First-principles data

Compound & Case & Theory & Remark & Interfacial W–Al bond density between electrode and oxide [per nm²] & d$_{avg}$(W-Al) across the electrode/oxide interface [Å] & Interfacial W–O bond density between electrode and oxide [per nm²] & d$_{avg}$(W-O) across the electrode/oxide interface [Å] \\
\hline
W(110)/a-Al$_{2}$O$_{3}$/W(110) stack & at interface 1 & r2SCAN meta-GGA & one small model of the interface & 12.3 & 2.89 & 13.2 & 2.16 \\